{"compound": "ordered W0.5Mo0.5", "space_group": "#166", "method": "AM05", "remark": "doubtful: it includes the strain energy of another functional's geometry", "structural energy difference relative to the P21/m form [meV atom⁻¹]": 412.0}